Simulation summary

Compound, Space group, Functional, Remark, Result
MoAl, Fd-3m, DFT-PBEsol, without LO-TO splitting, highest Γ-point phonon frequency 360 cm⁻¹
Y3Ni2CuAl3, P-62m, DFT (r2SCAN), -, a-axis lattice constant 7.026 Å; length of lattice vector c 3.855 Å; crystal density 5.326 g/cm^3; average nearest-neighbor distance 2.695 Å